Simulation summary

* ordered PtSSe0.75Te0.25 in P3m1, trigonal: HSEsol electronic DOS in a window of about ±0.4 eV centered on the Fermi energy 0.069 states/eV per atom
* HfTa3C4 in Cmmm, orthorhombic, neutral V_Ta center (site 1 of 2), 32-atom cell, from the pure elements: HSE06 (remark: doubtful: it includes the strain energy of another functional's geometry) defect formation enthalpy ΔH_f 5.01 eV
* Fe3Co2Pt4Ni in Pmm2, orthorhombic: HSE06 magnetic moment 1.61 μB/atom
* MgTiO3 in P-1, triclinic, (100)-oriented surface, 20.1 Å film: HSE06 average nearest-neighbour interatomic distance 1.838 Å, geometric slab thickness excluding atomic radii 18.64 Å, min. internuclear distance 1.738 Å
* Cs2CoSiO4 in Cmc21, orthorhombic, vanadium atom occupying a Si lattice site, 1 in 4: PBEsol total spin moment m_s of the cell 11 Bohr magnetons, highest spin magnetic moment among all atomic sites 2.325 Bohr magnetons
* PdPbF6 in R-3m, rhombohedral, neutral V_Pb center, 32-atom cell, from the pure elements: r2SCAN defect formation enthalpy ΔH_f 8.57 eV
* HfTaFe4 in F-43m, cubic, neutral V_Ta center, 24-atom cell: PBEsol (remark: doubtful) total spin moment m_s of the cell 23.13 Bohr magnetons
* TiCoNiCu in P4mm, (110) surface, 6.3 Å film: PBEsol+SOC magnetic moment 0.10 μB/atom
* Rh2AgSn4 in R-3m, rhombohedral: PBEsol+DMFT calculated E_g 0.00 eV
* ordered In2.5Al0.5N2As in P3m1, trigonal, Cd_In center (site 1 of 5), 1 in 15: HISS electronic DOS in a window of about ±0.4 eV centered on the Fermi energy 0.105 states/eV per atom
* ZrPt3Se5Te3 in P3m1, trigonal, neutral V_Se center (site 1 of 5), 36-atom cell: r2SCAN+rVV10 electronic DOS in a window of about ±0.4 eV centered on the Fermi energy 0.330 states/eV per atom
* Na2NbVS4 in P-6m2, hexagonal, neutral v_S center (3-fold site), 32-atom cell, from the pure elements: PET-OMat-S (machine-learned potential) (remark: doubtful: a label or description may not fit the structure that was computed) defect formation enthalpy ΔH_f 3.14 eV